Relaxed structures from a DFT study of Tl on Si's site at the perfect screw dislocation in Si (Fd-3m)

They can include metastable forms and reference structures, such as a clean host or a free molecule. Learned potentials proposed many of the starting structures, and made any amorphous part.

The defect in the dipole's cell (Si575Tl, charge +1), relaxed in r2SCAN:
576
Lattice="20.3435 -18.8596 1.9249 19.8426 18.8596 -1.9245 0 0 15.3992" pbc="T T T"
Si 28.893 9.819 -0.966
Si 13.285 8.965 -0.684
Si 26.658 9.083 -0.746
Si 24.425 5.974 -0.565
Si 13.278 6.61 -0.62
Si 24.413 13.009 -0.58
Si 17.76 5.879 -0.459
Si 19.977 6.687 -0.453
Si 19.972 9.043 -0.496
Si 15.504 9.773 -0.55
Si 22.194 9.846 -0.541
Si 15.505 12.131 -0.519
Si 22.189 12.205 -0.487
Si 17.723 12.934 -0.446
Si 17.785 3.525 -0.317
Si 17.704 15.289 -0.316
Si 19.915 16.104 -0.296
Si 15.729 0.365 -0.023
Si 39.068 0.387 0.003
Si 19.855 18.457 -0.049
Si 13.566 -0.453 0.053
Si 5.597 0.441 0.079
Si 28.826 0.562 0.166
Si 24.652 -3.492 0.417
Si 13.503 -2.811 0.364
Si 5.486 2.786 0.36
Si 34.53 3.474 0.376
Si 32.311 2.653 0.489
Si 11.318 -3.701 0.644
Si 26.862 -2.663 0.579
Si 7.717 3.509 0.612
Si 11.308 -6.02 0.716
Si 7.71 5.885 0.71
Si 30.024 6.679 0.831
Si 29.142 -9.03 0.936
Si 29.145 -6.661 0.86
Si 30.025 9.036 0.911
Si 9.056 -6.683 1.038
Si 9.927 9.016 0.982
Si 27.771 6.016 1.148
Si 9.924 6.651 1.059
Si 31.364 -5.902 1.189
Si 27.767 3.699 1.2
Si 12.162 9.761 1.197
Si 25.546 9.849 1.231
Si 31.359 -3.529 1.276
Si 25.545 12.214 1.295
Si 6.764 -2.664 1.376
Si 12.201 2.678 1.354
Si 14.407 5.844 1.35
Si 16.629 6.647 1.441
Si 23.32 6.71 1.396
Si 16.624 9.003 1.391
Si 23.317 9.068 1.368
Si 18.845 9.808 1.43
Si 14.382 12.913 1.395
Si 4.546 -3.487 1.496
Si 33.589 -2.802 1.528
Si 25.54 2.904 1.453
Si 14.421 3.487 1.497
Si 21.099 5.91 1.478
Si 18.839 12.163 1.473
Si 21.056 12.968 1.461
Si 10.283 -0.551 1.605
Si 18.908 2.739 1.64
Si 21.117 3.554 1.611
Si 21.03 15.323 1.602
Si 25.442 0.599 1.703
Si 33.488 -0.456 1.79
Si 23.345 -0.358 1.927
Si 2.2 0.416 1.903
Si 12.4 0.353 1.887
Si 18.977 0.388 1.91
Si 35.709 0.36 1.897
Si 16.773 -0.43 1.96
Si 6.677 -0.339 2.027
Si 19.16 -16.121 2.175
Si 21.371 -15.305 2.2
Si 21.299 -3.524 2.23
Si 16.831 -2.783 2.193
Si 21.349 -12.949 2.333
Si 19.093 -6.693 2.345
Si 14.619 -3.588 2.294
Si 23.52 -2.704 2.285
Si 35.657 2.704 2.253
Si 4.362 3.575 2.286
Si 16.886 -12.217 2.368
Si 23.567 -12.146 2.413
Si 16.878 -9.858 2.422
Si 23.567 -9.786 2.448
Si 19.1 -9.052 2.384
Si 14.632 -5.942 2.421
Si 21.314 -5.884 2.361
Si 14.662 -13.022 2.454
Si 25.793 -6.615 2.533
Si 10.153 -2.775 2.512
Si 31.17 3.499 2.531
Si 12.417 -9.087 2.617
Si 25.785 -8.978 2.593
Si 12.417 -6.739 2.628
Si 28.041 -3.46 2.636
Si 29.04 0.586 2.592
Si 28.027 -5.849 2.731
Si 8.812 2.868 2.658
Si 31.161 5.86 2.682
Si 8.709 0.562 2.933
Si 28.893 9.827 2.892
Si 7.935 -5.868 3.03
Si 28.922 2.862 3.03
Si 11.058 5.848 3.05
Si 32.51 -6.748 3.113
Si 26.664 6.71 3.139
Si 26.663 9.07 3.134
Si 7.946 -3.499 3.153
Si 30.27 -2.776 3.227
Si 11.059 3.482 3.188
Si 13.282 6.634 3.235
Si 13.277 8.996 3.171
Si 24.438 5.935 3.321
Si 15.503 9.781 3.301
Si 22.19 9.839 3.307
Si 15.498 12.138 3.331
Si 24.409 12.998 3.259
Si 34.717 -3.591 3.446
Si 24.444 3.574 3.44
Si 17.752 5.871 3.389
Si 19.972 6.68 3.394
Si 19.968 9.036 3.353
Si 22.187 12.197 3.359
Si 17.717 12.941 3.405
Si 36.928 -2.785 3.548
Si 3.396 -2.719 3.478
Si 15.559 2.698 3.478
Si 17.773 3.515 3.528
Si 17.696 15.297 3.537
Si 22.231 2.776 3.558
Si 19.907 16.108 3.56
Tl 26.857 -0.321 3.705
Si 3.244 -0.378 3.818
Si 36.878 -0.431 3.776
Si 15.598 0.356 3.835
Si 22.273 0.427 3.835
Si 32.552 0.356 3.85
Si 39.085 0.384 3.829
Si 19.836 18.458 3.825
Si 13.374 -0.46 3.934
Si 20.088 -0.401 3.864
Si 5.407 0.436 3.898
Si 22.496 -16.093 4.099
Si 18.032 -15.346 4.132
Si 17.95 -3.568 4.133
Si 20.161 -2.752 4.117
Si 30.438 -0.548 4.082
Si 13.488 -2.804 4.212
Si 5.473 2.795 4.212
Si 34.521 3.487 4.239
Si 18.007 -12.989 4.273
Si 24.688 -12.93 4.34
Si 20.228 -12.182 4.268
Si 20.219 -9.824 4.312
Si 15.755 -6.724 4.334
Si 22.432 -6.662 4.314
Si 17.973 -5.923 4.263
Si 24.647 -3.49 4.292
Si 13.548 -12.236 4.425
Si 15.76 -9.081 4.363
Si 22.441 -9.023 4.36
Si 24.655 -5.865 4.424
Si 32.298 2.678 4.37
Si 26.91 -12.149 4.514
Si 13.542 -9.884 4.495
Si 26.911 -9.793 4.531
Si 11.257 -3.528 4.459
Si 26.906 -2.853 4.548
Si 7.657 3.684 4.498
Si 11.265 -5.903 4.552
Si 7.67 6.004 4.576
Si 29.151 -6.684 4.715
Si 30.016 6.641 4.674
Si 29.141 -9.046 4.779
Si 9.931 9.023 4.835
Si 30.016 9.007 4.755
Si 9.05 -6.669 4.897
Si 9.922 6.664 4.903
Si 31.405 -6.024 5.028
Si 27.801 5.856 5.009
Si 31.425 -3.706 5.095
Si 27.815 3.465 5.093
Si 12.161 9.773 5.075
Si 25.532 9.869 5.077
Si 25.531 12.224 5.148
Si 6.773 -2.697 5.196
Si 12.211 2.648 5.232
Si 14.406 5.832 5.198
Si 23.31 6.709 5.248
Si 16.624 9.001 5.239
Si 23.312 9.069 5.217
Si 4.552 -3.504 5.334
Si 25.578 2.743 5.349
Si 21.091 5.911 5.329
Si 16.627 6.642 5.291
Si 18.846 9.807 5.278
Si 18.843 12.165 5.319
Si 14.385 12.912 5.255
Si 21.063 12.972 5.308
Si 33.608 -2.813 5.379
Si 14.429 3.47 5.351
Si 21.041 15.329 5.447
Si 8.689 0.531 5.453
Si 18.896 2.739 5.487
Si 21.106 3.555 5.463
Si 33.686 -0.456 5.693
Si 6.572 -0.373 5.731
Si 18.956 0.387 5.738
Si 16.769 -0.436 5.763
Si 23.353 -0.391 5.808
Si 2.199 0.414 5.802
Si 25.528 0.4 5.831
Si 35.846 0.362 5.767
Si 12.297 0.322 5.88
Si 19.165 -16.126 6.02
Si 21.377 -15.317 6.045
Si 16.821 -2.786 6.033
Si 14.61 -3.596 6.138
Si 21.269 -3.541 6.082
Si 35.676 2.701 6.097
Si 4.357 3.571 6.142
Si 21.352 -12.96 6.182
Si 16.884 -12.214 6.222
Si 19.096 -9.055 6.237
Si 19.083 -6.699 6.2
Si 21.302 -5.897 6.216
Si 23.482 -2.737 6.153
Si 14.662 -13.016 6.316
Si 23.57 -12.16 6.263
Si 16.875 -9.857 6.275
Si 23.561 -9.804 6.299
Si 14.628 -5.952 6.262
Si 12.405 -9.095 6.439
Si 25.788 -9.029 6.438
Si 12.405 -6.736 6.43
Si 25.784 -6.667 6.385
Si 8.821 2.754 6.365
Si 31.123 3.475 6.418
Si 28.048 -3.596 6.519
Si 10.163 -2.885 6.504
Si 31.134 5.845 6.541
Si 28.024 -5.943 6.609
Si 30.355 -0.578 6.628
Si 28.89 9.81 6.734
Si 10.264 -0.579 6.782
Si 7.918 -5.864 6.889
Si 30.281 -2.888 6.94
Si 11.041 5.844 6.894
Si 26.655 6.71 6.937
Si 32.508 -6.734 7.012
Si 7.915 -3.498 7.031
Si 11.027 3.476 7.01
Si 13.284 8.963 7.016
Si 26.656 9.064 6.952
Si 28.912 2.745 7.053
Si 24.44 5.915 7.149
Si 13.277 6.609 7.079
Si 15.502 9.772 7.15
Si 24.412 13.009 7.118
Si 17.757 5.879 7.241
Si 19.975 6.686 7.248
Si 19.97 9.043 7.204
Si 22.192 9.845 7.157
Si 15.505 12.13 7.182
Si 22.189 12.205 7.211
Si 34.716 -3.594 7.304
Si 3.416 -2.72 7.32
Si 15.574 2.705 7.337
Si 24.444 3.546 7.283
Si 17.722 12.934 7.254
Si 36.925 -2.784 7.41
Si 22.224 2.762 7.4
Si 17.783 3.525 7.384
Si 17.705 15.289 7.385
Si 19.915 16.106 7.404
Si 32.391 0.318 7.547
Si 3.374 -0.377 7.677
Si 20.032 -0.409 7.711
Si 36.887 -0.434 7.679
Si 15.727 0.364 7.677
Si 22.219 0.411 7.686
Si 39.072 0.387 7.705
Si 19.858 18.458 7.652
Si 13.564 -0.454 7.752
Si 26.656 -0.401 7.76
Si 5.597 0.44 7.779
Si 22.489 -16.092 7.96
Si 18.043 -15.339 7.978
Si 17.93 -3.571 7.983
Si 20.138 -2.759 7.969
Si 28.777 0.524 7.964
Si 18.014 -12.986 8.121
Si 20.231 -12.181 8.114
Si 17.957 -5.926 8.114
Si 24.636 -3.516 8.128
Si 13.501 -2.813 8.063
Si 5.486 2.784 8.06
Si 34.526 3.469 8.078
Si 24.688 -12.933 8.2
Si 20.22 -9.826 8.161
Si 15.749 -9.086 8.215
Si 22.441 -9.025 8.209
Si 15.739 -6.729 8.186
Si 22.431 -6.668 8.163
Si 32.308 2.644 8.195
Si 13.524 -12.234 8.279
Si 13.521 -9.87 8.344
Si 24.654 -5.874 8.266
Si 11.316 -3.704 8.343
Si 26.861 -2.722 8.296
Si 7.717 3.506 8.312
Si 26.904 -12.136 8.414
Si 26.908 -9.786 8.413
Si 11.305 -6.024 8.415
Si 7.71 5.88 8.412
Si 30.015 6.667 8.532
Si 29.15 -9.064 8.646
Si 29.159 -6.709 8.586
Si 30.021 9.026 8.611
Si 9.053 -6.69 8.737
Si 9.93 9.002 8.694
Si 9.926 6.642 8.764
Si 31.368 -5.911 8.892
Si 27.749 3.68 8.918
Si 27.763 6 8.853
Si 12.163 9.756 8.899
Si 25.546 9.847 8.924
Si 31.368 -3.536 8.981
Si 25.545 12.213 8.991
Si 6.764 -2.665 9.075
Si 12.2 2.678 9.055
Si 14.406 5.844 9.05
Si 16.626 6.648 9.141
Si 23.321 6.699 9.09
Si 16.623 9.004 9.091
Si 23.319 9.062 9.059
Si 18.843 9.809 9.129
Si 14.384 12.911 9.096
Si 4.546 -3.486 9.195
Si 33.594 -2.805 9.23
Si 25.566 2.787 9.217
Si 14.419 3.486 9.197
Si 21.099 5.906 9.177
Si 18.838 12.164 9.173
Si 21.055 12.972 9.157
Si 10.283 -0.551 9.303
Si 18.906 2.736 9.341
Si 21.117 3.549 9.317
Si 21.03 15.325 9.3
Si 33.484 -0.459 9.492
Si 23.324 -0.387 9.637
Si 2.202 0.417 9.604
Si 12.4 0.354 9.587
Si 18.958 0.387 9.629
Si 25.488 0.432 9.578
Si 35.707 0.359 9.598
Si 16.76 -0.433 9.668
Si 6.677 -0.34 9.727
Si 19.16 -16.121 9.875
Si 21.37 -15.306 9.9
Si 21.27 -3.542 9.925
Si 16.823 -2.786 9.896
Si 21.348 -12.951 10.034
Si 19.083 -6.703 10.045
Si 14.613 -3.592 9.995
Si 23.48 -2.729 9.984
Si 35.66 2.703 9.953
Si 4.362 3.575 9.986
Si 16.881 -12.222 10.069
Si 23.566 -12.15 10.113
Si 16.873 -9.864 10.123
Si 23.565 -9.792 10.149
Si 19.094 -9.059 10.085
Si 14.628 -5.946 10.122
Si 21.301 -5.897 10.063
Si 14.657 -13.028 10.155
Si 25.79 -6.633 10.235
Si 10.154 -2.775 10.211
Si 31.157 3.481 10.236
Si 12.412 -9.093 10.317
Si 25.784 -8.989 10.292
Si 12.414 -6.745 10.328
Si 28.044 -3.507 10.326
Si 28.029 -5.875 10.432
Si 8.812 2.867 10.359
Si 31.153 5.847 10.382
Si 28.805 0.555 10.492
Si 8.71 0.56 10.633
Si 28.893 9.83 10.59
Si 7.935 -5.869 10.729
Si 32.514 -6.753 10.816
Si 28.909 2.864 10.755
Si 11.059 5.846 10.755
Si 26.659 6.723 10.835
Si 26.662 9.078 10.83
Si 7.946 -3.5 10.851
Si 30.261 -2.784 10.921
Si 11.059 3.48 10.892
Si 13.282 6.633 10.936
Si 13.278 8.995 10.873
Si 24.437 5.937 11.014
Si 19.968 9.037 11.05
Si 15.503 9.781 11.002
Si 22.188 9.844 10.996
Si 15.499 12.137 11.033
Si 24.41 12.999 10.956
Si 34.718 -3.593 11.149
Si 24.449 3.581 11.138
Si 17.751 5.872 11.087
Si 19.97 6.68 11.093
Si 22.187 12.201 11.052
Si 17.717 12.942 11.106
Si 36.929 -2.785 11.249
Si 3.397 -2.718 11.178
Si 15.557 2.698 11.178
Si 17.771 3.516 11.228
Si 17.697 15.298 11.238
Si 22.24 2.768 11.26
Si 19.908 16.108 11.26
Si 26.778 -0.341 11.425
Si 3.245 -0.378 11.519
Si 36.88 -0.431 11.475
Si 15.591 0.357 11.54
Si 22.281 0.419 11.549
Si 32.515 0.358 11.535
Si 39.086 0.385 11.529
Si 19.836 18.459 11.525
Si 13.37 -0.46 11.636
Si 20.092 -0.402 11.57
Si 5.408 0.437 11.598
Si 22.496 -16.093 11.799
Si 18.034 -15.345 11.832
Si 17.947 -3.57 11.835
Si 20.156 -2.754 11.821
Si 30.4 -0.557 11.797
Si 13.487 -2.804 11.913
Si 5.473 2.795 11.912
Si 34.526 3.489 11.938
Si 18.008 -12.988 11.973
Si 24.688 -12.931 12.04
Si 20.228 -12.18 11.968
Si 20.221 -9.822 12.012
Si 15.753 -6.727 12.034
Si 22.437 -6.657 12.011
Si 17.971 -5.925 11.964
Si 24.638 -3.486 11.967
Si 13.54 -12.242 12.126
Si 15.757 -9.084 12.063
Si 22.443 -9.017 12.059
Si 24.66 -5.85 12.114
Si 26.857 -2.663 12.096
Si 32.306 2.682 12.067
Si 26.91 -12.151 12.215
Si 13.539 -9.889 12.196
Si 26.911 -9.796 12.233
Si 11.257 -3.527 12.159
Si 7.657 3.685 12.199
Si 11.265 -5.902 12.252
Si 7.67 6.005 12.277
Si 29.149 -6.686 12.42
Si 30.023 6.658 12.372
Si 29.14 -9.045 12.483
Si 9.929 9.028 12.537
Si 30.021 9.02 12.454
Si 9.05 -6.668 12.596
Si 9.92 6.669 12.607
Si 31.403 -6.025 12.725
Si 27.803 5.9 12.71
Si 31.417 -3.707 12.795
Si 27.808 3.53 12.787
Si 12.16 9.775 12.775
Si 25.531 9.877 12.775
Si 25.532 12.229 12.846
Si 6.774 -2.696 12.895
Si 12.212 2.647 12.933
Si 14.407 5.833 12.898
Si 23.301 6.736 12.928
Si 16.626 9.001 12.939
Si 23.307 9.086 12.907
Si 4.553 -3.503 13.032
Si 21.091 5.913 13.025
Si 16.628 6.643 12.992
Si 18.848 9.807 12.977
Si 18.844 12.165 13.019
Si 14.383 12.914 12.954
Si 21.065 12.97 13.006
Si 33.601 -2.811 13.076
Si 25.581 2.798 13.059
Si 14.429 3.471 13.051
Si 21.043 15.328 13.145
Si 8.69 0.532 13.154
Si 18.899 2.74 13.184
Si 21.108 3.557 13.157
Si 33.673 -0.451 13.375
Si 6.572 -0.373 13.431
Si 18.958 0.389 13.438
Si 25.691 0.454 13.357
Si 16.771 -0.435 13.464
Si 23.466 -0.367 13.472
Si 2.199 0.415 13.502
Si 35.837 0.362 13.458
Si 12.295 0.323 13.583
Si 19.168 -16.124 13.719
Si 21.379 -15.314 13.745
Si 16.825 -2.784 13.736
Si 14.614 -3.593 13.839
Si 21.29 -3.526 13.777
Si 23.505 -2.708 13.835
Si 35.68 2.703 13.795
Si 4.358 3.575 13.842
Si 21.355 -12.957 13.881
Si 16.886 -12.21 13.921
Si 19.101 -9.048 13.937
Si 19.094 -6.691 13.899
Si 21.314 -5.883 13.913
Si 14.665 -13.013 14.015
Si 23.573 -12.154 13.962
Si 16.879 -9.853 13.974
Si 23.566 -9.797 13.998
Si 14.631 -5.948 13.963
Si 12.409 -9.087 14.138
Si 25.792 -9.013 14.134
Si 12.408 -6.73 14.129
Si 25.788 -6.65 14.075
Si 28.008 -3.49 14.146
Si 8.821 2.754 14.065
Si 31.141 3.496 14.106
Si 10.163 -2.883 14.204
Si 31.144 5.862 14.237
Si 28.01 -5.861 14.27
Si 30.388 -0.586 14.29
Si 10.263 -0.578 14.485
Si 7.918 -5.861 14.588
Si 30.262 -2.882 14.631
Si 11.042 5.845 14.593
Si 26.654 6.737 14.638
Si 32.506 -6.732 14.711
Si 7.916 -3.496 14.731
Si 28.929 2.79 14.716
Si 11.028 3.477 14.711
Si 24.421 3.637 14.939
Si 34.712 -3.592 15.001
Si 3.417 -2.72 15.019
Si 15.577 2.707 15.036
Si 36.922 -2.783 15.108
Si 22.231 2.777 15.096
Si 32.401 0.326 15.243
Si 22.278 0.422 15.341
Si 3.374 -0.377 15.376
Si 20.072 -0.398 15.391
Si 36.881 -0.433 15.372
Si 26.685 -0.338 15.396
Si 22.49 -16.091 15.66
Si 18.045 -15.337 15.677
Si 17.949 -3.56 15.683
Si 20.162 -2.747 15.667
Si 18.016 -12.983 15.819
Si 20.234 -12.177 15.813
Si 17.968 -5.917 15.813
Si 24.69 -12.928 15.899
Si 20.226 -9.82 15.859
Si 15.756 -9.078 15.914
Si 22.446 -9.015 15.906
Si 15.748 -6.721 15.885
Si 22.442 -6.656 15.861
Si 13.532 -12.223 15.977
Si 13.528 -9.86 16.043
Si 24.664 -5.853 15.959
Si 26.904 -12.127 16.113
Si 26.908 -9.775 16.109
